Computed values

rock-salt CdTe in Fm-3m, +1.5% biaxial strain in the (110) plane, other dimensions held
functional: hybrid DFT (HSE06)
computed band gap: 0.00 eV
measured: unstrained CdTe (zinc blende, F-43m): band gap 1.47 eV (298 K)

Cd₃GeS₃Te in Amm2, No. 38, -4.5% equibiaxial strain in (001)
functional: DD-r²SCANH
computed band gap: 1.61 eV

CsCl-type TlBr
functional: hybrid DFT (HSE06)
computed band gap: 2.69 eV
measured: band gap 2.68 eV (CsCl type, indirect)

Zn₅CuO₆ in P3m1, No. 156
functional: LAK
computed band gap: 0.00 eV

Co₂Fe₂Mn₃ in R3m, No. 160, +1% equibiaxial strain in (0001)
functional: hybrid DFT (HSE06)
computed band gap: 0.00 eV

CrCoCuSn in P4/nmm
functional: DFT (PBEsol)
computed band gap: 0.00 eV

gamma-AlTi in P4/mmm, No. 123
functional: LAK
computed band gap: 0.00 eV
measured: AlTi (phase not stated): band gap 0 eV (metallic, no gap)

Mn₄V₂GeSi in P4/mmm, No. 123
functional: HSE12
computed band gap: 0.00 eV

Be₃CdS₃Se in Pmm2, No. 25
functional: hybrid DFT (HSE06)
computed band gap: 3.58 eV

Bi₄Al₄GaInP₂ in Cm, No. 8
functional: r²SCAN+D3(BJ)
computed band gap: 0.00 eV

SnHf₂Se₆ in C2/m, No. 12
functional: hybrid DFT (HSE06)
computed band gap: 1.00 eV

Na₂K₃Br₅ in I4/mmm, No. 139
functional: HSEsol
computed band gap: 5.15 eV

Al₃Co₂W₃ in P6̄2m, No. 189, with the lattice vectors of Ti₃Co₂Al₃
functional: r²SCAN+rVV10
computed band gap: 0.00 eV

ZrSe3, sheet
functional: DFT (r2SCAN)
computed band gap: 0.95 eV

MnLaSbO₆ in P312, No. 149, (0001) in-plane biaxial strain of +2%, no out-of-plane cell relaxation
functional: hybrid DFT (HSE06)
computed band gap: 3.86 eV

Ta₃B₄ in Immm, No. 71, -1.2% equibiaxial strain in (001)
functional: SCAN+rVV10
computed band gap: 0.00 eV

Al₂Fe₃B₂ in Cmmm, No. 65
functional: DFT (PBEsol)
computed band gap: 0.00 eV

C6H8FNTe2 in P41
functional: HSEsol
computed band gap: 2.60 eV

Ti₃HfC₃Si in R3m, No. 160, +1% uniaxial deformation along [0001], cell otherwise fixed
functional: hybrid DFT (HSE06)
computed band gap: 0.00 eV

Sr₄Au₄AsPBi₂ in P3m1, No. 156
functional: DFT (PBEsol)
computed band gap: 0.00 eV

Sn₃Ru₇ in C2/m, No. 12
functional: DFT (r2SCAN)
computed band gap: 0.00 eV

TlAg₂CsSe₂ in P3̄m1, No. 164
functional: hybrid DFT (HSE06)
computed band gap: 0.97 eV

BiZnAu in Cmcm, No. 63
functional: r²SCAN+rVV10
computed band gap: 0.00 eV

Al₈GaInAs₄P₆ in Pm, No. 6, +1.5% equibiaxial strain in (001)
functional: GLLB-SC
computed band gap: 2.56 eV